First-principles data

Sn2ZnO3 (Pmmn), sheet, 1 layer / DFT (LDA) / formation energy: -1.25 eV per atom
tetragonal SrAu2Zn2 (I4/mmm) / BEEF-vdW / formation energy: -0.51 eV per atom
monoclinic ordered HgSe0.125S0.375Te0.5 (C2) / DFT (PBEsol) / formation energy: -0.15 eV per atom
Fe13Si2 (C2/m) / WC (remark: doubtful: it includes the strain energy of another functional's geometry) / formation energy: -0.18 eV per atom
monoclinic ordered HfTaSeTe0.5S2.5 (Cm) / SevenNet-l3i5 (machine-learned potential) (remark: doubtful: it includes the strain energy of another functional's geometry) / formation energy: -1.12 eV per atom
rhombohedral Cu2RhI6 (R-3) / r2SCAN+D3(BJ) / formation energy: -0.44 eV per atom
Sn4PtS8Se2 (Cm) / r2SCAN+D3(BJ) / formation energy: -0.55 eV per atom
orthorhombic Hf2CuAuZn8 (Immm) / DFT (r2SCAN) / formation energy: -0.19 eV per atom
Ti5Ru6Al (Immm) / hybrid DFT (HSE06) (remark: doubtful: it includes the strain energy of another functional's geometry) / formation energy: -1.04 eV per atom
monoclinic SrPt4Sb4P2 (Cc) / PET-OMat-S (machine-learned potential) / formation energy: -0.62 eV per atom
rhombohedral Bi2Se2Te (R3m), freestanding sheet, 1 layer / PBEsol+D3 (remark: doubtful: it includes the strain energy of another functional's geometry) / formation energy: -0.23 eV per atom
tetragonal SrLa2Sn2 (P4/mbm) / DFT (PBEsol) / formation energy: -0.69 eV per atom
monoclinic ordered InSn0.5Ge0.5Te2 (P2/m) / DFT (LDA) / formation energy: -0.22 eV per atom
Cu2AgTaSSe3 (Cm) / BEEF-vdW / formation energy: -0.51 eV per atom
monoclinic ScVO4 (P2/c) / DFT (PBEsol) / formation energy: -2.91 eV per atom
orthorhombic ordered Sn0.25Si0.25Ge0.5 (Pmc2_1) / hybrid DFT (HSE06) (remark: doubtful: it includes the strain energy of another functional's geometry) / formation energy: 0.07 eV per atom